With LAK with a full core hole on r²SCAN geometries, we obtain for an O atom (neighbours Ga at 1.81 Å (which has 4 O), Zn at 2.01 Å (4 O), Zn at 2.09 Å (4 O), Zn at 2.13 Å (5 O)) in amorphous multicomponent oxide with In, Ga and Zn cations in a mole ratio of 2:1:3 (non-defective cell, melt-quench realization 5, spectrum broadened by 1 eV, photon energies calibrated using the experimental ZnO peak) (remark: not checked against measurements; a learned potential made the glass) an O K-edge absorption intensity at the top of peak 1 of 3 (as a cross section) of 0.90 Mb, a σ_peak (O K-edge, 2nd of 3 peaks) of 0.92 Mb and an oxygen K-edge X-ray absorption cross section at peak 3 of 3 of 0.92 Mb.
Calculations on the gas-phase abstraction Co(Me-amd)2 + CH3 → Co(CH3NC(CH2)NCH3)(Me-amd) + CH4 (Me-amd: N,N'-dimethylacetamidinate) with ωB97M-V//ωB97X-D3(BJ) (remark: this method missed its lab check on transition metals' reaction enthalpies; a ground state's spin is unsure) yield a 298 K reaction enthalpy of -29.2 kJ mol⁻¹, a ΔGr at 1 bar and 100 °C of -27.2 kJ mol⁻¹, a ΔGr at 1 bar and 200 °C of -26.9 kJ mol⁻¹, a ΔGr at 1 bar and 300 °C of -26.5 kJ mol⁻¹ and a ΔGr at 1 bar and 400 °C of -26.2 kJ mol⁻¹.
Calculations on the etch step (*GeH)(*Si)2Si(OH) + HBr(g) → (*GeH)(*Si)2SiBr + H2O(g) (HBr replacing OH) on Si0.5Ge0.5(100), with OH on each dimer's Si and H on its Ge, on alternate sides of the row (at the Si that starts bonded to O at 1.66, Si at 2.35, Si at 2.36 and Ge at 2.47 Å, whose 1.66 Å bond breaks, 1.22 nm² cell) with HSE06-D3(BJ)//r²SCAN+rVV10 (remark: its k-points omit Γ, so the gap may be too wide; one random arrangement of the alloy) yield a theoretical thin-slab bandgap (before the etch step, surface states included) of 1.89 eV, a position of the slab's highest filled level prior to reaction, with the vacuum level set to zero of -4.99 eV, a vacuum-aligned LUMO level of the starting slab of -3.10 eV, a theoretical thin-slab band gap including surface states at the transition state of 1.85 eV, a theoretical band gap Eg of the thin slab after reaction (surface states included, any gas-phase product removed) of 1.91 eV and a highest occupied energy level of the slab relative to vacuum after the reaction step and removal of any gaseous product of -5.21 eV.
Calculations on an extra Ge atom in amorphous AlN (charge +1, Fermi level at mid-gap, mean over cells' lowest sites) with PBEsol on r²SCAN geometries (remark: not checked against measurements; a learned potential made the glass; charge or spin leaves the guest in some cells) yield an E_sol vs. bulk Ge of 1.84 eV and a solution energy with a gas-phase Ge atom as reference of -2.31 eV.
Calculations on the reaction O-H* + GaMe2(OiPr) → O-GaMe(OiPr)* + CH4 (first ligand exchange) on hydroxylated β-Ga2O3(010) with 5.8 terminal and 5.8 bridging OH/nm² (1.37 nm² slab cell) with ωB97M-V//r²SCAN+rVV10 (remark: not checked against measurements) yield a ΔE_ads before reaction (negative if bound) of -2.03 eV and an overall reaction energy at the best site found, separated reactants to separated products of -2.84 eV.
Calculations on an ordered alloy with Sc on 1 of 4 Ga sites in GaN [P63mc] (wurtzite structure, neutral Ga3ScN4 cell of symmetry P3m1, Sc fills whole (0001) planes, in shear on (10-10) along [-12-10], other stresses relaxed) with r²SCAN (remark: a metastable form, as the cell has a lower one with no load) yield a d(Ga–N) of the most stretched bond at shear strain γ = 17.5% of 2.037 Å, a d(Ga–N) of the most stretched bond at shear strain γ = 21% of 2.047 Å, a d(Ga–N) of the most stretched bond at shear strain γ = 23.1% of 2.053 Å, a d(Ga–N) of the most stretched bond at shear strain γ = 24.5% of 2.057 Å, a d(Ga–N) of the most stretched bond at shear strain γ = 26.2% of 2.062 Å and a d(Ga–N) of the most stretched bond at shear strain γ = 28% of 2.067 Å.
Calculations on one Co interstitial in carbon-doped oxide (SiCOH) with a methyl-to-Si ratio of 1/3 (defect charge 0, ensemble average over cells) with r²SCAN (remark: not checked against measurements; the glass is a bond-switching model; an electronic state is unsure) yield a migration barrier over 10 Å from the lowest-energy site of 1.38 eV.
Calculations on one triplet O2 molecule in MgAl2O4 (amorphous) (at the migration bottleneck of one glass model, centred 1.05 Å from the nearest atom before gas insertion, tightest contact 2.02 Å from guest O to host Al) with r²SCAN+rVV10 (remark: not checked against measurements; a learned potential made the glass; bonds of the glass change; the search can miss sites where the gas takes an electron or reacts; for the intact gas, which may also react with the glass; what the saddle joins is unconfirmed; the gas is partly an ion, which semilocal DFT favours; some of the gas's spin passes to the glass; another electronic state may be lower; a lower path may be missing; the top is approximate, as no saddle converged) yield a permeation barrier (highest point on the lowest-barrier path through the glass, relative to the free gas) of 3.42 eV, a diffusion activation energy ED (maximum along the most favourable pathway through the glass, measured from the most stable site) of 2.11 eV and a ZPE correction to the permeation barrier of 0.05 eV.
Calculations on the reaction PH3(g) + Cl* → PH2* + HCl(g) (exchange with a surface group; the molecule's H atom bonds to the surface group's Cl atom, and the rest of the molecule stays on the surface) at a surface Ga atom on otherwise clean 2×2 reconstruction of the GaAs(111)A face (neighbouring As site occupied by H, cell area 1.66 nm²) with transition-state theory on HSE06-D3(BJ)//r²SCAN+rVV10 (remark: not checked against measurements; the products lie above the transition state; the saddle may be that of another motion) yield a lg(r/s⁻¹) per free surface site, gas → TS, 1 Torr, 400 °C of -3.1, a lg(r/s⁻¹) per free surface site, gas → TS, 1 Torr, 550 °C of -1.8, a lg(r/s⁻¹) per free surface site, gas → TS, 1 Torr, 700 °C of -0.9, a base-10 logarithm of the rate constant (s⁻¹) at 400 °C, with the adsorbed state as the initial state of 1.3, a base-10 logarithm of the rate constant (s⁻¹) at 550 °C, with the adsorbed state as the initial state of 3.5 and a base-10 logarithm of the rate constant (s⁻¹) at 700 °C, with the adsorbed state as the initial state of 5.0.
With HSE, we obtain for a Si vacancy near the interface of HfO2 on Si(001) (8.5 Å into the Si from interface 2, the lower (001) face of Si against HfO2, at a site bonded to 4 Si) (remark: one site in one model; a nearby site is lower; a lower state of another sort isn't counted; this method missed its lab check) a thermodynamic charge-state transition energy (+1/0) from the top of the silicon valence band of 0.12 eV, a distance of the (+1/0) trap level below EC of Si of 1.01 eV, a (+1/0) charge transition level above the VBM of amorphous HfO2 of 2.89 eV, a (+1/0) charge transition level below the CBM of amorphous HfO2 of 2.67 eV, a thermodynamic charge-state transition energy (-1/-2) from the top of the silicon valence band of 1.07 eV and a distance of the (-1/-2) trap level below EC of Si of 0.06 eV.
With HSE, we obtain for a zirconium-on-hafnium substitution complexed with the nitrogen interstitial in monoclinic hafnium oxide (charge 0, spin 1/2, about C1 symmetry, nucleus: Hf with 7 O at 2.07 to 2.29 Å and 1 N at 2.21 Å, 2.21 Å from the atom with the most spin) (remark: this charge is never the stable one; the isotropic part lacks core polarization) a ¹⁷⁷Hf HFC principal value Aii (lowest in magnitude) of -11.5 MHz, an intermediate-magnitude principal value of the ¹⁷⁷Hf hyperfine tensor of -11.9 MHz and a ¹⁷⁷Hf A-tensor eigenvalue of largest magnitude of -12.3 MHz.
Calculations on C interstitial near the nitrided SiO2/4H-SiC interface on the polar (0001) and (000-1) faces (5.4 Å into the 4H-SiC from interface 2, the C face, (000-1), of 4H-SiC against nitrided SiO2, bonded to 1 C + 2 Si at charge +2, bonded to 4 Si at charge -2) with HSE (remark: one site in one model; this method missed its lab check) yield an ε(+2/+1) − E_VBM, 4H-SiC of 0.74 eV, a (+2/+1) level below EC of 4H-SiC of 2.39 eV, a (+2/+1) charge transition level above the VBM of amorphous SiO2 of 3.08 eV, a (+2/+1) charge transition level below the CBM of amorphous SiO2 of 4.39 eV, an ε(+1/0) − E_VBM, 4H-SiC of 1.49 eV and a (+1/0) level below EC of 4H-SiC of 1.64 eV.
With PBEsol ΔSCF on r²SCAN+rVV10 geometries, we obtain for a surface Ti atom (bonded to H and 8 Si, and to Si of the adsorbate; 0.1 Å below the adsorbate-free surface's top heavy atom) beside intact adsorbed SiH2(NHtBu)2 on bare C54-TiSi2(001) (coverage 0.64 per nm²) (remark: its lab check passed, but had no case like this; the thin slab distorts; the surface is metastable, as it has a lower form; its calibration, in a metal, may not carry over; at best metastable, as a reacted form is lower) a Ti 2p3/2 binding energy (referenced to the Fermi level, calibrated to one measured line) of 453.74 eV.
Calculations on a selenium-on-phosphorus substitution complexed with the hydrogen interstitial in zincblende indium phosphide [#216] (charge 0, C3v symmetry, further mode above the host's phonon bands: the 2nd highest of 3, largest on a P with 4 In and 1 H as neighbours) with r²SCAN yield a harmonic frequency of 354 cm⁻¹.
Calculations on the elementary step *N2H4 → *NH2NH + *H on Ru(0001) in the presence of 1.9 adsorbed MeCp per nm² (simulation cell of 1.59 nm² in the surface plane) with r²SCAN+rVV10//rev-vdW-DF2 (remark: the same calculation in rev-vdW-DF2 missed its lab check on clean surfaces' barriers) yield a barrier height from the adsorbed reactant to the transition state of 0.67 eV and a reverse activation energy relative to the separately adsorbed products of 1.79 eV.
Calculations on a fluorine-on-oxygen substitution complexed with an yttrium-on-zirconium substitution in monoclinic zirconia (charge -1, spin 1/2, on the O site with 3 Zr at a mean 2.09 Å, about C1 symmetry, nucleus: Zr with 6 O at 2.09 to 2.30 Å and 1 F at 2.18 Å, with the most spin) with HSE (remark: hardly checked against measurements for such a metal; the orbital term is left out, and may be large; the isotropic part lacks core polarization) yield a ⁹¹Zr dipolar hyperfine term T (A∥ = a_iso + 2T) of -11.0 MHz.
With rev-vdW-DF2, we obtain for the band of the symmetric C-H stretch of CH3 bonded to Si (3 modes per cell) at the reacting site before the step O-SiMe3* + AlMe2(OiPr) → O-AlMe(OiPr)* + SiMe4 (earlier: SiMe3(NMe2) binds at O-H and loses NMe2 as HNMe2) on α-cristobalite SiO2(101) with 4.9 single silanols per nm² (1.6 nm² cell) (remark: not checked against measurements) an IR band intensity per simulation cell (electric field along the surface normal) of 2.5 km/mol.
Calculations on the recoil ejection of Mo from the surface of initially bare Mo(110), then modified (added Cl: 4.8 per nm²) (kick along the outward normal to the Mo atom, which has 10 Mo-Mo and 2 Mo-Cl bonds to the surface and lies 1.82 Å below the highest atom, 0.84 nm² cell at 0 K, one trajectory after a recoil of 9.989 eV) with r²SCAN molecular dynamics yield a kinetic energy of Mo along the surface normal at t = 13.31 fs of 8.42 eV, a kinetic energy of Mo along the surface normal at t = 25.01 fs of 5.84 eV, a kinetic energy of Mo along the surface normal at t = 42.11 fs of 3.90 eV, a kinetic energy of Mo along the surface normal at t = 62.17 fs of 2.87 eV, a kinetic energy of Mo along the surface normal at t = 85.78 fs of 1.97 eV and a kinetic energy of Mo along the surface normal at t = 112.5 fs of 1.27 eV.
With GGA-PBEsol, we obtain for polar orthorhombic (Pca21) ZrO2 with Sc on 6.25% of the cation sites and W on 3.12% of the cation sites (stress-free, one quasi-random Zr29Sc2WO64 cell, uniform polarization reversal through the tetragonal structure) (remark: the same calculation in r2SCAN+rVV10 missed its lab check; real films switch at far lower fields) a forward intrinsic coercive field (maximum-slope estimate from the switching path) of 9.3 MV/cm and an Ec,int from the path's maximum slope, backward direction of 10.2 MV/cm.
Calculations on an ordered monolayer of the thiol C6H6S (R-SH → RS* + ½ H2, R = phenyl) on bare Re(0001) with rev-vdW-DF2 (remark: this kind of calculation missed its lab check; at one density or more, a ring has leant over, and binds through its carbons) yield a packing density with the lowest energy per molecule among 3.81, 4.36 and 5.08 of 3.81 molecules/nm².
With harmonic transition-state theory on r²SCAN+rVV10//rev-vdW-DF2, we obtain for Ta(CH3O)3(NH)(a) + H(a) → Ta(CH3O)2(NH)(a) + CH3OH(a) on an ε-TaN(10-11) slab terminated by N atoms (remark: the same calculation in rev-vdW-DF2 missed its lab check on barriers; a lower path, on which other bonds change too, may exist; only an estimate, as no saddle converged) a log10 of the forward rate constant in site⁻¹ s⁻¹ at 200 °C and unit coverages of -10.7, a log10 of the forward rate constant in site⁻¹ s⁻¹ at 300 °C and unit coverages of -6.2, a log10 of the forward rate constant in site⁻¹ s⁻¹ at 400 °C and unit coverages of -3.1 and a log10 of the reverse reaction rate per site in s⁻¹ at unit coverages and 300 °C of 1.6.
With PBEsol ΔSCF on HSE06 geometries, we obtain for an O atom (bonded to 2 Si at 1.67 to 1.71 Å with an angle of 121°; 2.6 Å from the defect's centre; 0.9 Å into the amorphous SiO2 from the Si/SiO2 interface at the channel's upper face) at an O vacancy (charge 0; 2.2 Å into the amorphous SiO2 from the SiO2/HfO2 interface nearest the channel's upper face) in a stack of film of HfO2 on SiO2-covered Si(110) (remark: atoms' shifts narrowly missed their lab check; one small model of the interface) a XPS binding-energy shift of O 1s from the same atom's defect-free value of -0.60 eV, an initial-state term of ΔEB(O 1s) relative to the same atom in the defect-free model of -0.36 eV and a final-state relaxation contribution to the O 1s BE shift vs. the same atom with no defect of -0.24 eV.
With LAK on r²SCAN geometries, we obtain for a Zn atom (neighbours O at 1.91, 1.95 and 2.13 Å; H at 1.68 Å; nearest metal Zn at 2.85 Å; 1.68 Å from the defect) at an O vacancy holding one H (charge 0; as H on metal; the missing O was bonded to 1 In and 2 Zn; nearest metals Zn at 1.6 Å, Zn at 2.0 Å, In at 2.1 Å, Zn at 3.8 Å and In at 4.0 Å) in amorphous InGaZnO4 of low density (5.24 g/cm³) (remark: not checked against measurements; a learned potential made the glass; it may ionize in a larger cell; the isotropic part lacks core polarization; this form is never the stable one in HSE06) an isotropic part of the ⁶⁷Zn hyperfine interaction of 84.3 MHz, a principal value of A(⁶⁷Zn) with the smallest magnitude of 80.0 MHz, a principal ⁶⁷Zn HFCC (middle in magnitude) of 80.9 MHz and a largest-magnitude ⁶⁷Zn A-tensor principal component of 92.1 MHz.
With HSE, we obtain for a silver substitutional in diamond (carbon) (charge -1, spin 1, about C3v symmetry, nucleus: C with 4 C at 1.51 to 1.55 Å, 3.98 Å from the atom with the most spin, mean of 3 alike) a ¹³C hyperfine tensor eigenvalue with the smallest absolute value of 10.8 MHz, a principal ¹³C hyperfine coupling constant of intermediate magnitude of 11.0 MHz, a principal ¹³C hyperfine coupling constant of largest magnitude of 15.1 MHz and a core-polarization contribution to the ¹³C isotropic hyperfine coupling constant of -1.15 MHz.